crystal; space group; system; method; result
GaCl2 (gallium chloride); Pnna; (001) slab, 14.2 Å film; DFT-PBEsol; surface energy σ 0.04 J m-2
Sc3Al2N5 (scandium aluminum nitride); C2/m; (100) slab, 13.2 Å film; DFT-PBEsol; ionisation energy 4.07 eV